| Formula | Space group | System | Theory | Result |
|---|---|---|---|---|
| carlfriesite (CaTe₃O₈) | - | selenium at the oxygen position (site 2 of 4), 1/16 substitution | DFT-PBEsol | energy of substitution 3.45 eV |
| Hf₂Sn | Cmcm, no. 63 | - | TM | average DOS within approximately ±0.4 eV of the Fermi level 0.631 states/eV per atom |